LAK run on B2 RhGa (Pm-3m), r2SCAN-optimized geometry finished: ballistic-limit conductance per cross-sectional area, current crossing the (001) plane = 0.552 ×10¹⁵ S/m², ballistic-limit conductance per cross-sectional area, current crossing the (110) plane = 0.477 ×10¹⁵ S/m², ballistic-limit conductance per cross-sectional area, current crossing the (111) plane = 0.494 ×10¹⁵ S/m²
PBEsol run on Ca-Au-Ga compound CaAuGa (Pnma), crystal structure from r2SCAN, cell edges b, a, c in order of increasing length finished: ballistic-limit conductance per cross-sectional area, current crossing the (001) plane = 0.426 ×10¹⁵ S/m², ballistic-limit conductance per cross-sectional area, current crossing the (100) plane = 0.322 ×10¹⁵ S/m², ballistic-limit conductance per cross-sectional area, current crossing the (010) plane = 0.437 ×10¹⁵ S/m², ballistic-limit conductance per cross-sectional area, current crossing the (110) plane = 0.405 ×10¹⁵ S/m², ballistic-limit conductance per cross-sectional area, current crossing the (101) plane = 0.398 ×10¹⁵ S/m², ballistic-limit conductance per cross-sectional area, current crossing the (011) plane = 0.453 ×10¹⁵ S/m²
LAK run on Y-Pd-Ga compound Y₄PdGa₁₂ (Im-3m), r2SCAN-optimized geometry finished: ballistic-limit conductance per cross-sectional area, current crossing the (001) plane = 0.284 ×10¹⁵ S/m², ballistic-limit conductance per cross-sectional area, current crossing the (110) plane = 0.284 ×10¹⁵ S/m², ballistic-limit conductance per cross-sectional area, current crossing the (111) plane = 0.289 ×10¹⁵ S/m²
r²SCAN + SOC run on strontium nickel phosphide SrNi₅P₃ (Cmcm), DFT-r2SCAN optimised structure, a0 < c0 < b0 finished: ballistic-limit conductance per cross-sectional area, current crossing the (111) plane = 0.413 ×10¹⁵ S/m²
PBEsol run on zirconium titanium hydride ZrTi₂H₄ (Fd-3m), r2SCAN-optimized geometry (remark: its Fermi surface is small, so slight doping could change this greatly) finished: ballistic-limit conductance per cross-sectional area, current crossing the (001) plane = 0.0455 ×10¹⁵ S/m², ballistic-limit conductance per cross-sectional area, current crossing the (110) plane = 0.0465 ×10¹⁵ S/m², ballistic-limit conductance per cross-sectional area, current crossing the (111) plane = 0.0462 ×10¹⁵ S/m²
PBEsol run on zirconium cobalt boride ZrCo₃B₂ (R-3m), r2SCAN-optimized geometry finished: ballistic-limit conductance per cross-sectional area, current crossing the (0001) plane = 0.598 ×10¹⁵ S/m², ballistic-limit conductance per cross-sectional area, current crossing the (10-10) plane = 0.300 ×10¹⁵ S/m², ballistic-limit conductance per cross-sectional area, current crossing the (11-20) plane = 0.300 ×10¹⁵ S/m², ballistic-limit conductance per cross-sectional area, current crossing the (10-11) plane = 0.470 ×10¹⁵ S/m²
HSE06 run on Lu-Pd-Ga compound LuPdGa₂ (Cmcm), DFT-r2SCAN optimised structure, a0 < c0 < b0 finished: ballistic-limit conductance per cross-sectional area, current crossing the (001) plane = 0.477 ×10¹⁵ S/m², ballistic-limit conductance per cross-sectional area, current crossing the (100) plane = 0.528 ×10¹⁵ S/m², ballistic-limit conductance per cross-sectional area, current crossing the (010) plane = 0.443 ×10¹⁵ S/m², ballistic-limit conductance per cross-sectional area, current crossing the (110) plane = 0.513 ×10¹⁵ S/m², ballistic-limit conductance per cross-sectional area, current crossing the (101) plane = 0.523 ×10¹⁵ S/m², ballistic-limit conductance per cross-sectional area, current crossing the (011) plane = 0.490 ×10¹⁵ S/m²
r²SCAN run on Ca-In compound CaIn (I4/mmm), r2SCAN-optimized geometry finished: ballistic-limit conductance per cross-sectional area, current crossing the (001) plane = 0.501 ×10¹⁵ S/m², ballistic-limit conductance per cross-sectional area, current crossing the (100) plane = 0.222 ×10¹⁵ S/m², ballistic-limit conductance per cross-sectional area, current crossing the (110) plane = 0.240 ×10¹⁵ S/m², ballistic-limit conductance per cross-sectional area, current crossing the (101) plane = 0.416 ×10¹⁵ S/m², ballistic-limit conductance per cross-sectional area, current crossing the (111) plane = 0.380 ×10¹⁵ S/m²
LAK run on rhenium germanide Re₃Ge₇ (Cmcm), r2SCAN-relaxed structure, a < b < c finished: ballistic-limit conductance per cross-sectional area, current crossing the (111) plane = 0.149 ×10¹⁵ S/m²
PBEsol run on blue gold (AuIn₂) (remark: not checked against measurements) finished: ballistic-limit conductance per cross-sectional area, current crossing the (001) plane = 0.659 ×10¹⁵ S/m², ballistic-limit conductance per cross-sectional area, current crossing the (110) plane = 0.668 ×10¹⁵ S/m², ballistic-limit conductance per cross-sectional area, current crossing the (111) plane = 0.691 ×10¹⁵ S/m², orientation-averaged ballistic conductance per unit area = 0.673 ×10¹⁵ S/m²
LAK run on K-Au compound K₂Au₃ (Immm), r2SCAN-relaxed structure, a < b < c finished: ballistic-limit conductance per cross-sectional area, current crossing the (001) plane = 0.132 ×10¹⁵ S/m², ballistic-limit conductance per cross-sectional area, current crossing the (100) plane = 0.283 ×10¹⁵ S/m², ballistic-limit conductance per cross-sectional area, current crossing the (010) plane = 0.293 ×10¹⁵ S/m², ballistic-limit conductance per cross-sectional area, current crossing the (110) plane = 0.332 ×10¹⁵ S/m², ballistic-limit conductance per cross-sectional area, current crossing the (101) plane = 0.273 ×10¹⁵ S/m², ballistic-limit conductance per cross-sectional area, current crossing the (011) plane = 0.276 ×10¹⁵ S/m²
LAK run on BaSi (Cmcm), r2SCAN structure, axes c < a < b finished: ballistic-limit conductance per cross-sectional area, current crossing the (001) plane = 0.109 ×10¹⁵ S/m², ballistic-limit conductance per cross-sectional area, current crossing the (100) plane = 0.0571 ×10¹⁵ S/m², ballistic-limit conductance per cross-sectional area, current crossing the (010) plane = 0.0473 ×10¹⁵ S/m², ballistic-limit conductance per cross-sectional area, current crossing the (110) plane = 0.0606 ×10¹⁵ S/m², ballistic-limit conductance per cross-sectional area, current crossing the (101) plane = 0.0931 ×10¹⁵ S/m², ballistic-limit conductance per cross-sectional area, current crossing the (011) plane = 0.105 ×10¹⁵ S/m²
LAK run on Au-Sn compound AuSn₂ (Pbca), r2SCAN-relaxed structure, a < b < c finished: ballistic-limit conductance per cross-sectional area, current crossing the (001) plane = 0.214 ×10¹⁵ S/m², ballistic-limit conductance per cross-sectional area, current crossing the (100) plane = 0.271 ×10¹⁵ S/m², ballistic-limit conductance per cross-sectional area, current crossing the (010) plane = 0.265 ×10¹⁵ S/m², ballistic-limit conductance per cross-sectional area, current crossing the (110) plane = 0.271 ×10¹⁵ S/m², ballistic-limit conductance per cross-sectional area, current crossing the (101) plane = 0.264 ×10¹⁵ S/m², ballistic-limit conductance per cross-sectional area, current crossing the (011) plane = 0.254 ×10¹⁵ S/m²
PBEsol run on delta′-niobium mononitride (P6₃/mmc), r2SCAN-optimized geometry finished: ballistic-limit conductance per cross-sectional area, current crossing the (0001) plane = 0.386 ×10¹⁵ S/m², ballistic-limit conductance per cross-sectional area, current crossing the (10-10) plane = 0.299 ×10¹⁵ S/m², ballistic-limit conductance per cross-sectional area, current crossing the (11-20) plane = 0.309 ×10¹⁵ S/m², ballistic-limit conductance per cross-sectional area, current crossing the (10-11) plane = 0.330 ×10¹⁵ S/m²
r²SCAN run on lanthanum iridium arsenide LaIrAs (I4₁md), r2SCAN-optimized geometry finished: ballistic-limit conductance per cross-sectional area, current crossing the (001) plane = 0.272 ×10¹⁵ S/m², ballistic-limit conductance per cross-sectional area, current crossing the (100) plane = 0.328 ×10¹⁵ S/m², ballistic-limit conductance per cross-sectional area, current crossing the (110) plane = 0.387 ×10¹⁵ S/m², ballistic-limit conductance per cross-sectional area, current crossing the (101) plane = 0.339 ×10¹⁵ S/m², ballistic-limit conductance per cross-sectional area, current crossing the (111) plane = 0.388 ×10¹⁵ S/m²
PBEsol run on LaAuAl (Pnma), r2SCAN structure, axes b < c < a finished: ballistic-limit conductance per cross-sectional area, current crossing the (111) plane = 0.424 ×10¹⁵ S/m²
PBEsol run on YRh₂B₂C (I4/mmm), r2SCAN-optimized geometry finished: ballistic-limit conductance per cross-sectional area, current crossing the (001) plane = 0.540 ×10¹⁵ S/m², ballistic-limit conductance per cross-sectional area, current crossing the (100) plane = 0.585 ×10¹⁵ S/m², ballistic-limit conductance per cross-sectional area, current crossing the (110) plane = 0.603 ×10¹⁵ S/m², ballistic-limit conductance per cross-sectional area, current crossing the (101) plane = 0.577 ×10¹⁵ S/m², ballistic-limit conductance per cross-sectional area, current crossing the (111) plane = 0.595 ×10¹⁵ S/m²
r²SCAN run on ZrPdSb (Pnma), r2SCAN structure, axes b < a < c finished: ballistic-limit conductance per cross-sectional area, current crossing the (001) plane = 0.255 ×10¹⁵ S/m², ballistic-limit conductance per cross-sectional area, current crossing the (100) plane = 0.308 ×10¹⁵ S/m², ballistic-limit conductance per cross-sectional area, current crossing the (010) plane = 0.226 ×10¹⁵ S/m², ballistic-limit conductance per cross-sectional area, current crossing the (110) plane = 0.250 ×10¹⁵ S/m², ballistic-limit conductance per cross-sectional area, current crossing the (101) plane = 0.310 ×10¹⁵ S/m², ballistic-limit conductance per cross-sectional area, current crossing the (011) plane = 0.233 ×10¹⁵ S/m²
HSE06 run on La-Ir-In compound La₂IrIn₈ (P4/mmm), r2SCAN-optimized geometry finished: ballistic-limit conductance per cross-sectional area, current crossing the (001) plane = 0.262 ×10¹⁵ S/m², ballistic-limit conductance per cross-sectional area, current crossing the (100) plane = 0.463 ×10¹⁵ S/m², ballistic-limit conductance per cross-sectional area, current crossing the (110) plane = 0.486 ×10¹⁵ S/m², ballistic-limit conductance per cross-sectional area, current crossing the (101) plane = 0.451 ×10¹⁵ S/m², ballistic-limit conductance per cross-sectional area, current crossing the (111) plane = 0.473 ×10¹⁵ S/m²
r²SCAN run on Y-Pd-Al compound YPd₂Al (P6₃/mmc), r2SCAN-optimized geometry finished: ballistic-limit conductance per cross-sectional area, current crossing the (0001) plane = 0.513 ×10¹⁵ S/m², ballistic-limit conductance per cross-sectional area, current crossing the (10-10) plane = 0.692 ×10¹⁵ S/m², ballistic-limit conductance per cross-sectional area, current crossing the (11-20) plane = 0.670 ×10¹⁵ S/m², ballistic-limit conductance per cross-sectional area, current crossing the (10-11) plane = 0.681 ×10¹⁵ S/m²
r²SCAN + SOC run on W2B (I4/mcm), r2SCAN structure (remark: the lattice has imaginary phonons at 295 K in one or more functionals) finished: ballistic-limit conductance per cross-sectional area, current crossing the (001) plane = 0.805 ×10¹⁵ S/m², ballistic-limit conductance per cross-sectional area, current crossing the (100) plane = 0.703 ×10¹⁵ S/m², ballistic-limit conductance per cross-sectional area, current crossing the (110) plane = 0.729 ×10¹⁵ S/m², ballistic-limit conductance per cross-sectional area, current crossing the (101) plane = 0.770 ×10¹⁵ S/m², ballistic-limit conductance per cross-sectional area, current crossing the (111) plane = 0.759 ×10¹⁵ S/m²
RPBE run on hafnium nickel silicide HfNi₂Si₂ (I4/mmm) (remark: not checked against measurements) finished: ballistic-limit conductance per cross-sectional area, current crossing the (001) plane = 0.884 ×10¹⁵ S/m², ballistic-limit conductance per cross-sectional area, current crossing the (100) plane = 0.671 ×10¹⁵ S/m², ballistic-limit conductance per cross-sectional area, current crossing the (110) plane = 0.643 ×10¹⁵ S/m², ballistic-limit conductance per cross-sectional area, current crossing the (101) plane = 0.717 ×10¹⁵ S/m², ballistic-limit conductance per cross-sectional area, current crossing the (111) plane = 0.655 ×10¹⁵ S/m², orientation-averaged ballistic conductance per unit area = 0.747 ×10¹⁵ S/m²
r²SCAN run on perovskite-type ScRh₃B, r2SCAN-optimized geometry finished: ballistic-limit conductance per cross-sectional area, current crossing the (001) plane = 0.628 ×10¹⁵ S/m², ballistic-limit conductance per cross-sectional area, current crossing the (110) plane = 0.587 ×10¹⁵ S/m², ballistic-limit conductance per cross-sectional area, current crossing the (111) plane = 0.607 ×10¹⁵ S/m²
r²SCAN run on CrB-type HfAl, DFT-r2SCAN optimised structure, a0 < c0 < b0 finished: ballistic-limit conductance per cross-sectional area, current crossing the (001) plane = 0.432 ×10¹⁵ S/m², ballistic-limit conductance per cross-sectional area, current crossing the (100) plane = 0.831 ×10¹⁵ S/m², ballistic-limit conductance per cross-sectional area, current crossing the (010) plane = 0.410 ×10¹⁵ S/m², ballistic-limit conductance per cross-sectional area, current crossing the (110) plane = 0.813 ×10¹⁵ S/m², ballistic-limit conductance per cross-sectional area, current crossing the (101) plane = 0.743 ×10¹⁵ S/m², ballistic-limit conductance per cross-sectional area, current crossing the (011) plane = 0.428 ×10¹⁵ S/m²
r²SCAN + SOC run on Chevrel phase LuMo₆S₈, r2SCAN-optimized geometry finished: ballistic-limit conductance per cross-sectional area, current crossing the (0001) plane = 0.252 ×10¹⁵ S/m², ballistic-limit conductance per cross-sectional area, current crossing the (10-10) plane = 0.0907 ×10¹⁵ S/m², ballistic-limit conductance per cross-sectional area, current crossing the (11-20) plane = 0.0907 ×10¹⁵ S/m², ballistic-limit conductance per cross-sectional area, current crossing the (10-11) plane = 0.164 ×10¹⁵ S/m²
HSE06 run on La-Zn compound La₂Zn₁₇ (R-3m), r2SCAN-optimized geometry finished: ballistic-limit conductance per cross-sectional area, current crossing the (0001) plane = 0.355 ×10¹⁵ S/m², ballistic-limit conductance per cross-sectional area, current crossing the (10-10) plane = 0.341 ×10¹⁵ S/m², ballistic-limit conductance per cross-sectional area, current crossing the (11-20) plane = 0.335 ×10¹⁵ S/m², ballistic-limit conductance per cross-sectional area, current crossing the (10-11) plane = 0.344 ×10¹⁵ S/m²
r²SCAN run on hafnium platinum silicide HfPtSi (Pnma), crystal structure from r2SCAN, cell edges b, a, c in order of increasing length (remark: its Fermi surface is small, so slight doping could change this greatly) finished: ballistic-limit conductance per cross-sectional area, current crossing the (111) plane = 0.0539 ×10¹⁵ S/m²
r²SCAN run on W-Rh compound WRh₃ (P6₃/mmc), r2SCAN-optimized geometry finished: ballistic-limit conductance per cross-sectional area, current crossing the (0001) plane = 0.781 ×10¹⁵ S/m², ballistic-limit conductance per cross-sectional area, current crossing the (10-10) plane = 0.638 ×10¹⁵ S/m², ballistic-limit conductance per cross-sectional area, current crossing the (11-20) plane = 0.631 ×10¹⁵ S/m², ballistic-limit conductance per cross-sectional area, current crossing the (10-11) plane = 0.790 ×10¹⁵ S/m²
PBEsol run on niobium cobalt silicide Nb₄CoSi (P4/mcc), r2SCAN-optimized geometry finished: ballistic-limit conductance per cross-sectional area, current crossing the (001) plane = 0.549 ×10¹⁵ S/m², ballistic-limit conductance per cross-sectional area, current crossing the (100) plane = 0.430 ×10¹⁵ S/m², ballistic-limit conductance per cross-sectional area, current crossing the (110) plane = 0.431 ×10¹⁵ S/m², ballistic-limit conductance per cross-sectional area, current crossing the (101) plane = 0.514 ×10¹⁵ S/m², ballistic-limit conductance per cross-sectional area, current crossing the (111) plane = 0.497 ×10¹⁵ S/m²
HSE06 run on GeNb₃S₆ (P6₃/mcm), r2SCAN-optimized geometry finished: ballistic-limit conductance per cross-sectional area, current crossing the (0001) plane = 0.0601 ×10¹⁵ S/m², ballistic-limit conductance per cross-sectional area, current crossing the (10-10) plane = 0.266 ×10¹⁵ S/m², ballistic-limit conductance per cross-sectional area, current crossing the (11-20) plane = 0.267 ×10¹⁵ S/m², ballistic-limit conductance per cross-sectional area, current crossing the (10-11) plane = 0.250 ×10¹⁵ S/m²
HSE06 run on Hf6PtAl2 (P-62m), r2SCAN structure finished: ballistic-limit conductance per cross-sectional area, current crossing the (0001) plane = 0.903 ×10¹⁵ S/m², ballistic-limit conductance per cross-sectional area, current crossing the (10-10) plane = 0.205 ×10¹⁵ S/m², ballistic-limit conductance per cross-sectional area, current crossing the (11-20) plane = 0.206 ×10¹⁵ S/m², ballistic-limit conductance per cross-sectional area, current crossing the (10-11) plane = 0.817 ×10¹⁵ S/m²
LAK run on Sr-Au-In compound SrAu₃In₃ (Pmmn), r2SCAN-relaxed structure, a < b < c finished: ballistic-limit conductance per cross-sectional area, current crossing the (111) plane = 0.442 ×10¹⁵ S/m²